r2SCAN+rVV10 run on VPt2S6 (space group C2/m, monoclinic) finished: net spin moment = 0.13 μB/atom
r²SCAN run on SnGeO4 (space group I41md, tetragonal) finished: electron effective mass m* = 0.22 m0
PBE+D4 run on AuGaSSe (space group Cm, monoclinic), (001) in-plane biaxial strain of -0.5% (remark: doubtful) finished: density of states within about 0.2 eV of the Fermi energy = 0.136 states/eV per atom
GGA-PBEsol run on Cu4CoPtNi2 (space group P4/mmm, tetragonal) finished: mass per unit volume = 11.27 g/cc, mean nearest-neighbour distance = 2.501 Å, a-axis length = 3.583 Å, c lattice constant = 7.180 Å, ⟨dNN⟩ (Cu site, 12-fold coordination) = 2.536 Å
PBE+U run on Gd4Rh7Sb6 (space group Im-3m, cubic) finished: enthalpy of formation = -0.84 eV per atom
r²SCAN run on SnGe3 (space group P-3m1), +4.5% biaxial strain in the (0001) plane finished: E_strain = 42.85 meV per atom, average in-plane stress (tensile positive) = 5.422 GPa
GGA-PBEsol run on Hf3TaC4 (space group P4/mmm) finished: mass per unit volume = 13.38 g/cc, mean nearest-neighbour distance = 2.252 Å, a-axis length = 3.227 Å, c lattice constant = 9.110 Å, ⟨dNN⟩ (Ta site, 6-fold coordination) = 2.262 Å
LDA run on NbTi3Si2Ge2 (space group Pmmm, orthorhombic) finished: density of states within about 0.2 eV of the Fermi energy = 0.615 states/eV per atom
SevenNet-l3i5 (machine-learned potential) run on AlTaCo6 (space group P4/mmm, tetragonal) finished: VRH shear modulus G = 70.05 GPa, Young's modulus (Voigt–Reuss–Hill average) = 188.5 GPa, C11 = 248.1 GPa, C12 = 167.1 GPa, C13 = 184.5 GPa, C33 = 264.0 GPa
AM05 run on ZrSnSe4, ultrathin sheet, at the lattice parameters of ZrSnS4 finished: work function φ = 5.59 eV
GGA-PBE run on TaZr2NbSi4 (space group Pmmm, orthorhombic) finished: density of states within about 0.2 eV of the Fermi energy = 0.484 states/eV per atom
HSE run on Cd2STe (space group Cm, monoclinic), (010) in-plane biaxial strain of +3% finished: computed minimum direct band gap = 0.692 eV